Computed values

diffusion of subsurface N toward the stepped Ir(211) surface, 1.4 N nm⁻², initial state: lowest-energy site 2.15–4.3 Å deep, final state: lowest-energy site ≤ 2.15 Å deep
functional: BEEF-vdW on rescaled rev-vdW-DF2 geometries
overall activation energy (no ZPE): 1.61 eV

amorphous SiO2 with 4.1 F per nm², etch step (*O)SiF3 + CHF3(g) → *OCHF2 + SiF4(g) (CHF3 breaking the last Si-O back bond; once the site has reacted with 1 HF), at the Si that starts bonded to F at 1.56, F at 1.57, F at 1.57 and O at 1.61 Å, whose 1.61 Å bond breaks, 1.45 nm² cell
functional: rev-vdW-DF2//r2SCAN+rVV10
remark: r2SCAN+rVV10 missed its lab check on barriers; one patch of a glass that a learned potential made; one site of one small amorphous model; the surface is metastable, as it has a lower form
E_act (adsorbed reactants → TS): 2.38 eV
transition state energy E_TS referenced to the free reactants: 2.22 eV
backward barrier from the surface-bound products: 2.45 eV
largest forward energy span between any two states of the reaction profile, including desorption: 2.38 eV

gaseous LuO, name: lutetium monoxide
functional: ωB97M-V without VV10//ωB97X-D3(BJ)
remark: not checked against measurements
static electronic polarizability (α_xx + α_yy + α_zz)/3: 15.8 Å³

fcc Cu(110) with 0.75 ML of Cu adatoms on random lattice sites, averaged over 2 configurations, surface cell area 108 Å²
functional: r²SCAN
remark: not checked against measurements
fraction of reflected electrons with conserved in-plane wavevector: 0.67
proportion of electrons scattered into another band on reflection: 0.00